First-principles data

crystal; space group; case; functional; remark; result
Zn6AuPdIr4; I4/mmm; uniaxial strain ε = -1% along [001]; HSEsol; -; volume 14 Å3/atom
BaYNi2Si2; P4mm; -; DFT-HSE06; doubtful: it relaxed to a cell whose proportions differ from the given one's by over 8%; bulk modulus K 29 GPa